With HSE06, we obtain for Mg6Tl2N (Fm-3m, cubic) a density of states within about 0.4 eV of the Fermi level of 0.348 states/eV per atom.
With v2-sregTM, we obtain for ordered Co5Si0.5Ge0.5 (C2/m, monoclinic) a density of states within about 0.4 eV of the Fermi level of 1.041 states/eV per atom, a spin polarisation near the Fermi level of -62.72 % and a largest spin moment on one atom of 1.611 μB.
Calculations on Ni2MnCu (C2/c, monoclinic) with HSE06 (remark: not the ground state) yield a density of states within about 0.4 eV of the Fermi level of 0.333 states/eV per atom, a spin polarisation near the Fermi level of -30.52 %, a highest zone-centre vibration of the computed cell of 321.6 cm⁻¹ and a largest spin moment on one atom of 4.160 μB.
With r²SCAN+SOC, we obtain for HfPd5 (P2/m, monoclinic) a density of states within about 0.4 eV of the Fermi level of 0.474 states/eV per atom.
Calculations on ZrCuAl (P-6m2, hexagonal) with r2SCAN yield a density of states within about 0.4 eV of the Fermi level of 0.540 states/eV per atom and a resistivity times mean free path, ρλ (in the basal plane) of 24.11 10⁻¹⁶ Ω m².
With r²SCAN+D3(BJ), we obtain for Sn4ZrS9Te (P3m1, trigonal) a density of states within about 0.4 eV of the Fermi level of 0.151 states/eV per atom.
Calculations on Mo2WAl9 (Fmmm, orthorhombic) with rev-vdW-DF2 yield a density of states within about 0.4 eV of the Fermi level of 0.433 states/eV per atom.
Calculations on In4Al2NSb5 (Pm, monoclinic) with HSE06 yield a density of states within about 0.4 eV of the Fermi level of 0.105 states/eV per atom.
Calculations on Pt3Ag (Cmmm, orthorhombic) with BEEF-vdW yield a density of states within about 0.4 eV of the Fermi level of 0.944 states/eV per atom.
Calculations on Co2CuIn (P4/mmm) with r²SCAN+rVV10 yield a density of states within about 0.4 eV of the Fermi level of 0.624 states/eV per atom, a spin polarisation near the Fermi level of -51.32 % and a largest spin moment on one atom of 1.793 μB.
With PBEsol, we obtain for NiPdIn2 (P4/mmm, tetragonal) a density of states within about 0.4 eV of the Fermi level of 0.426 states/eV per atom, a highest zone-centre vibration of the computed cell of 207.9 cm⁻¹ and an energy of mixing from PdIn and NiIn in the Pm-3m structure of 27.59 meV/atom.
Calculations on V2Co3Al (P4/mmm) with optPBE-vdW yield a density of states within about 0.4 eV of the Fermi level of 0.940 states/eV per atom, a spin polarisation near the Fermi level of 45.16 % and a largest spin moment on one atom of 1.266 μB.
With r2SCAN, we obtain for Nb8Ta3W (C2/m, monoclinic) a density of states within about 0.4 eV of the Fermi level of 1.250 states/eV per atom, a highest zone-centre vibration of the computed cell of 205.1 cm⁻¹ and an energy of mixing from Nb2W and Nb2Ta in the I4/mmm structure of 5.269 meV/atom.
Calculations on MgCdGe2Bi3As (P1) with PBEsol yield a density of states within about 0.4 eV of the Fermi level of 0.139 states/eV per atom and an energy of mixing from MgCdGe2As4 and MgCdGe2Bi4 in the I-4 structure of 7.234 meV/atom.
With r2SCAN, we obtain for TaTi3V2Cu2 (Pmm2, orthorhombic) a density of states within about 0.4 eV of the Fermi level of 0.944 states/eV per atom, a highest zone-centre vibration of the computed cell of 350.3 cm⁻¹ and an energy of mixing from Ti2VCu and Ta2VCu in the P42/mmc structure of -11.65 meV/atom.
Calculations on 1T-palladium diselenide (P-3m1, trigonal) with r²SCAN+SOC yield a density of states within about 0.4 eV of the Fermi level of 0.364 states/eV per atom.